{"formula": "adsorbed CH₄ on Al/Rh-terminated RhAl(110)", "xc": "detailed balance with unit sticking on r²SCAN+rVV10//rev-vdW-DF2", "remark": "the same calculation in rev-vdW-DF2 missed its lab check on binding energies", "log10(kd/s⁻¹) for desorption at 200 °C": 11.1, "log10(kd/s⁻¹) for desorption at 300 °C": 11.2, "log10(kd/s⁻¹) for desorption at 400 °C": 11.2}
{"formula": "SiCl₄/t-MoSi₂(112) (Si-terminated)", "xc": "detailed balance with unit sticking on rev-vdW-DF2", "remark": "this method missed its lab check on binding energies", "log10(kd/s⁻¹) for desorption at 200 °C": 12.0, "log10(kd/s⁻¹) for desorption at 300 °C": 12.5, "log10(kd/s⁻¹) for desorption at 400 °C": 12.9}
{"formula": "adsorbed NO on Al/Co-terminated CoAl(110)", "xc": "detailed balance with unit sticking on r²SCAN+rVV10//rev-vdW-DF2", "remark": "the same calculation in rev-vdW-DF2 missed its lab check on binding energies; the slab's lower magnetic state isn't used", "log10(kd/s⁻¹) for desorption at 200 °C": -11.8, "log10(kd/s⁻¹) for desorption at 300 °C": -6.9, "log10(kd/s⁻¹) for desorption at 400 °C": -3.4}
{"formula": "Al(N(CH3)2)2Cl* on Al-terminated Al3Ta(110)", "xc": "detailed balance with unit sticking on optB88-vdW//rev-vdW-DF2", "remark": "the same calculation in rev-vdW-DF2 missed its lab check on binding energies", "log10(kd/s⁻¹) for desorption at 200 °C": -12.6, "log10(kd/s⁻¹) for desorption at 300 °C": -6.9, "log10(kd/s⁻¹) for desorption at 400 °C": -3.0}
{"formula": "atomic Cl adsorbed on Hf/N-terminated HfN(100)", "xc": "detailed balance with unit sticking on RPBE//rev-vdW-DF2", "remark": "the same calculation in rev-vdW-DF2 missed its lab check on binding energies; the program warned about an electronic state", "log10(kd/s⁻¹) for desorption at 200 °C": -33.2, "log10(kd/s⁻¹) for desorption at 300 °C": -25.0, "log10(kd/s⁻¹) for desorption at 400 °C": -19.2}
{"formula": "SiCl₂I₂ adsorbate on NiSi₂(111), Si-terminated", "xc": "detailed balance with unit sticking on r²SCAN+rVV10//rev-vdW-DF2", "remark": "the same calculation in rev-vdW-DF2 missed its lab check on binding energies", "log10(kd/s⁻¹) for desorption at 200 °C": 11.5, "log10(kd/s⁻¹) for desorption at 300 °C": 12.4, "log10(kd/s⁻¹) for desorption at 400 °C": 13.0}
{"formula": "adsorbed cyclic CH(SiH₃)CHCHCHCH on the NiSi(111) surface exposing both Ni and Si", "xc": "detailed balance with unit sticking on optB88-vdW//rev-vdW-DF2", "remark": "the same calculation in rev-vdW-DF2 missed its lab check on binding energies", "log10(kd/s⁻¹) for desorption at 200 °C": 1.1, "log10(kd/s⁻¹) for desorption at 300 °C": 4.3, "log10(kd/s⁻¹) for desorption at 400 °C": 6.4}
{"formula": "CH3CH2CH3 adsorbed on Si-terminated C49-TiSi2(021) (axes a < c < b)", "xc": "detailed balance with unit sticking on r²SCAN+rVV10//rev-vdW-DF2", "remark": "the same calculation in rev-vdW-DF2 missed its lab check on binding energies", "log10(kd/s⁻¹) for desorption at 200 °C": 12.4, "log10(kd/s⁻¹) for desorption at 300 °C": 12.7, "log10(kd/s⁻¹) for desorption at 400 °C": 12.9}
{"formula": "SiH₃Br/TiSi(210) (Si termination, lattice parameters b < c < a)", "xc": "detailed balance with unit sticking on rev-vdW-DF2", "remark": "this method missed its lab check on binding energies", "log10(kd/s⁻¹) for desorption at 200 °C": 0.1, "log10(kd/s⁻¹) for desorption at 300 °C": 3.0, "log10(kd/s⁻¹) for desorption at 400 °C": 5.0}
{"formula": "Cl_ad on Ni(111)", "xc": "detailed balance with unit sticking on r²SCAN+rVV10//rev-vdW-DF2", "remark": "the same calculation in rev-vdW-DF2 missed its lab check on binding energies", "log10(kd/s⁻¹) for desorption at 200 °C": -27.2, "log10(kd/s⁻¹) for desorption at 300 °C": -19.9, "log10(kd/s⁻¹) for desorption at 400 °C": -14.8}
{"formula": "AlH₃(N(CH₃)₃) on Cu(111)", "xc": "detailed balance with unit sticking on rev-vdW-DF2", "remark": "this method missed its lab check on binding energies", "log10(kd/s⁻¹) for desorption at 200 °C": 1.0, "log10(kd/s⁻¹) for desorption at 300 °C": 3.7, "log10(kd/s⁻¹) for desorption at 400 °C": 5.6}
{"formula": "Al(CH₃)F₂ adsorbate on Al₃Ti(110), Al-terminated", "xc": "detailed balance with unit sticking on rev-vdW-DF2", "remark": "this method missed its lab check on binding energies", "log10(kd/s⁻¹) for desorption at 200 °C": -1.8, "log10(kd/s⁻¹) for desorption at 300 °C": 1.4, "log10(kd/s⁻¹) for desorption at 400 °C": 3.7}